## zinc-blende SiGe, uniaxially strained by +1.5% along [110]
TASK results
calculated band-gap energy: 0.97 eV
observed: Si0.5Ge0.5 (alloy, amorphous): optical gap = 1.45 eV (film, hydrogenated a-Si,Ge:H, about 50 at.% Ge, glow discharge, Tauc plot)